DFT results

- LiAg₃I₄ (lithium silver iodide) (P4̄3m, cubic): r²SCAN+rVV10 energy of formation -0.52 eV/atom
- Cs₂AgTcBr₆ (cesium silver technetium bromide) (Fm3̄m, cubic): r2SCAN energy of formation -1.16 eV/atom
- Cd1 Ge1 Na2 O4 (Pmn2₁, orthorhombic): r2SCAN energy of formation -1.77 eV/atom
- Cs2 O11 P4 (C2, monoclinic): r2SCAN energy of formation -2.30 eV/atom
- InAl4As5 (P21): r2SCAN energy of formation -0.57 eV/atom
- CuBeInS3 (Cc): r2SCAN energy of formation -0.80 eV/atom
- Li₂MnFeO₄ (lithium manganese iron oxide) (P4̄2₁m, tetragonal): r²SCAN+U energy of formation -1.98 eV/atom
- intermetallic ScCoNi₄ (F4̄3m, cubic): r2SCAN energy of formation -0.21 eV/atom
- LaRuSi (lanthanum ruthenium silicide) (P4/nmm, tetragonal): r2SCAN energy of formation -0.84 eV/atom
- MnSe (manganese selenide) (P3̄m1, trigonal): r²SCAN+rVV10 energy of formation -0.86 eV/atom; vs measured: MnSe (α, Fm-3m): formation enthalpy -174.2 kJ/mol (298.15 K, weighted average of high-temperature measurements, vapour pressure and emf)
- ZrMnAs2 (I-42d): r2SCAN energy of formation -0.52 eV/atom
- SrCa₂Mn₂O₇ (strontium calcium manganese oxide) (I4/mmm, tetragonal): r2SCAN energy of formation -2.73 eV/atom
- B6 Cu1 S3 (P1̄, triclinic), spin-unpolarized: PBE energy of formation -0.20 eV/atom
- LaRhSb (lanthanum rhodium antimonide) (P6₃/mmc, hexagonal): r2SCAN energy of formation -1.07 eV/atom
- KCdGaS₃ (potassium cadmium gallium sulfide) (P222₁, orthorhombic): r2SCAN energy of formation -0.89 eV/atom
- Rb₂Te (rubidium telluride) (P4/nmm, tetragonal): PBE energy of formation -0.96 eV/atom